DFT results

Formula  Symmetry  System  Functional  Result
tetragonal Ca2ClFeO3  #129  nanosheet, 1-layer-thick film  PBE+D3(BJ)  mean NN distance 2.181 Å; out-of-plane distance between the outermost atoms 11.84 Å; a-axis lattice constant 3.779 Å
(11-20) trigonal BaO6SbTa surface  #149  5.4-Å-thick slab  DFT (PBEsol)  mean NN distance 1.976 Å; vertical distance between the film's topmost and bottommost nuclei 4.410 Å; shortest interatomic contact 1.797 Å